Simulation summary

At the DFT (PBEsol) level, K2AlF6 (space group P-3m1, #164) shows a ΔHf of -2.82 eV atom⁻¹. According to PET-OMAD-S (machine-learned potential), ZrTi2N (space group Cmmm, #65) has a ΔHf of -1.09 eV atom⁻¹. At the DFT (r2SCAN) level, ZrTa6C7 (space group C2/m, #12) shows a ΔHf of -0.79 eV atom⁻¹. At the SevenNet-0 (machine-learned potential) level, MoPt (space group Pmma, #51) shows a ΔHf of -0.40 eV atom⁻¹. According to MACE-MPA-0+D3(BJ) (machine-learned potential), LiLaO2 (space group R-3m, #166) has a ΔHf of -2.87 eV atom⁻¹. According to LAK, Ti4GeC2P (space group P-6m2, #187) (remark: doubtful: it includes the strain energy of another functional's geometry) has a ΔHf of -0.92 eV atom⁻¹. At the hybrid DFT (HSE06) level, ScV2Ga4 (space group I4/mmm) shows a ΔHf of -0.49 eV atom⁻¹. At the DFT (LDA) level, CuSn2Zn3O6 (space group P4mm, #99) shows a ΔHf of -1.32 eV atom⁻¹. At the DFT (PBEsol) level, Mg3HfTi2Ag6 (space group Cmmm) shows a ΔHf of -0.08 eV atom⁻¹. At the DFT (PBEsol) level, SnZnS2 (space group P-3m1, #164) shows a ΔHf of -0.43 eV atom⁻¹. According to RPA@r²SCAN, W2CrRuN4 (space group P3m1, #156) has a ΔHf of -0.09 eV atom⁻¹. At the r²SCAN+D3(BJ) level, Hg2ZnTe3 (space group I4/mmm) shows a ΔHf of -0.11 eV atom⁻¹. At the DFT (PBEsol) level, ZrNbGaC (space group P3m1) (P3m1 order with 33% unlike pairs) shows a ΔHf of -0.72 eV atom⁻¹. According to OFR2, MoPt4S6Se4 (space group P3m1, #156) (remark: doubtful: it includes the strain energy of another functional's geometry) has a ΔHf of -0.45 eV atom⁻¹. At the DFT (LDA) level, Hf2MoTiO8 (space group C222, #21) (remark: doubtful: it includes the strain energy of another functional's geometry) shows a ΔHf of -3.39 eV atom⁻¹. According to SevenNet-0 (machine-learned potential), LuNiGa5 (space group P4/mmm) has a ΔHf of -0.46 eV atom⁻¹.